First-principles data

ClFeS (C2/m, no. 12) by rev-vdW-DF2 -> mean distance from the Fe site to its 8 nearest neighbours 2.456 Å